Q: What does r2SCAN give for Zn3Ag (Cmmm)?
A: The N(E) within ~0.2 eV of E_F is 0.239 states/eV per atom and the mean Fermi velocity ⟨v_F⟩ is 11.30 10⁵ m/s.